{"compound": "tetragonal SrCaCr2O8", "space_group": "I-4m2", "method": "r2SCAN", "ε(0)": 8}